DFT results

With r²SCAN, we obtain for a Sc-for-Y substitution (Sc(Y)) (16-fold site) in Y3Cu7Zn2 intermetallic [C2/m] (1 in 9) a near-Fermi-level density of states (DOS, window half-width ≈ 0.4 eV) of 0.543 states/eV per atom.